{"formula": "antipolar orthorhombic Pbca HfO2 with cation fractions of 6.25% lutetium and 6.25% tantalum", "case": "stress-free, Hf28Lu2Ta2O64 SQS supercell, one configuration", "xc": "r²SCAN+rVV10", "effective coordination number of Lu": 6.8, "average bond length lav of Lu [Å]": 2.227, "effective coordination number of Hf": 6.8, "average bond length lav of Hf [Å]": 2.133, "effective coordination number of Ta": 6.8, "average bond length lav of Ta [Å]": 2.052}
{"formula": "fivefold site of GaF3(01-12)", "case": "reaction Ga* + 3 F* + 2 HCl(g) → Ga vacancy + GaFCl2(g) + 2 HF(g) at a top Ga atom (originally bonded to 5 F), A = 2.01 nm² per surface cell", "xc": "HSE06-D3(BJ)//r²SCAN+rVV10", "remark": "r2SCAN+rVV10 missed its lab check on which materials etch", "net reaction energy per atom removed [eV]": 3.31}
{"formula": "methylated a-SiO2 (SiOCH model) with 2.8 Si-CH3 and 1.4 OH per nm²", "case": "bis(ethylcyclopentadienyl)ruthenium adsorbed on a full inhibitor layer of butyl(dimethylamino)dimethylsilane (bound by SiMe2(nBu)(NMe2) + H* → SiC6H15* + C2H7N; 0.7 per nm²), slab cell with a surface area of 1.45 nm²", "xc": "r²SCAN+rVV10", "remark": "one patch of a glass that a learned potential made; the slab may have a lower form", "shortest C–H distance between the molecule and the surface (C in the molecule, H in the surface) [Å]": 2.58, "z-position of the precursor Ru relative to the top heavy atom of the undisturbed layer [Å]": 0.7, "Q_Bader(adsorbate) [e]": 0.02}
{"formula": "substitutional F at the O site in a-InGaZnO with In:Ga:Zn = 1:4:1", "case": "O site originally coordinated by two Ga at 1.81 and 1.91 Å and one In at 2.12 Å", "xc": "HISS", "remark": "a learned potential made the glass; not checked against measurements; one site in one model", "(−1/+1) CTL below the CBM [eV]": -0.64}
{"formula": "interstitial H at the coincidence interface of Al-terminated θ-CuAl2(001) with two sheets of graphene", "case": "most stable site, one solute atom per 1.08 nm², matched at 3:20 surface cells, rotated by 15°, graphene strained by 3.5% and -0.4%", "xc": "r²SCAN+rVV10", "remark": "an idealized interface, with no sites tried inside the graphene", "minimum H-Al distance from the solute [Å]": 1.74, "Voronoi polyhedral volume of the H solute atom [Å³]": 15.0}
{"formula": "InGaZnO4 (amorphous, low density, 5.24 g/cm³)", "case": "O atom (bonded to 2 Ga and 1 Zn; 3.10 Å from the defect) at interstitial H (charge -1; as a hydroxyl; nearest metals Zn at 2.4 Å, Zn at 2.4 Å, Ga at 2.6 Å, In at 2.9 Å and In at 3.5 Å)", "xc": "r2SCAN", "remark": "such values missed their lab check; a learned potential made the glass; it may ionize in a larger cell; metals trap two of the electrons, and in HSE06 such forms are almost never as stable as charge +1", "oxygen-17 quadrupolar coupling C_Q [MHz]": 5.72, "asymmetry parameter of the nuclear quadrupole interaction": 0.24}
{"formula": "cobalt metal", "sg": "P6_3/mmc", "case": "free-standing (0001) nanofilm (thickness 2.97 nm), 15 monolayers", "xc": "r²SCAN on rescaled PBEsol geometries", "density of states at the Fermi level [states/(eV atom)]": 0.698}
{"formula": "coherent, periodic multilayer of rock-salt-type SrO and BaO with layers parallel to (111)", "case": "periodic 2/1 stack of cation planes, vanishing stress tensor, sp. gr. P-3m1", "xc": "PBEsol", "remark": "not checked against measurements", "lowest zone-center optical phonon frequency of the 24-atom cell without LO-TO splitting [cm^-1]": 65, "highest zone-centre optical phonon frequency in the 24-atom cell without LO-TO splitting [cm^-1]": 423}